Simulation summary

PdRh₈ (I4/mmm), (100) slab, 8.0 Å slab | WC | work function: 4.27 eV